zinc-blende GeSi, Si-site Ta (Ta<sub>Si</sub>) by HSE06 → distance from the Ta atom to its nearest neighbour, Si (charge +1) 2.55 Å, displacement of the Ta atom from the lattice site (charge +1) 2.17 Å, distance from the Ta atom to its nearest neighbour, Si (charge 0) 2.52 Å, displacement of the Ta atom from the lattice site (charge 0) 2.23 Å, distance from the Ta atom to its nearest neighbour, Si (charge -1) 2.45 Å, displacement of the Ta atom from the lattice site (charge -1) 2.27 Å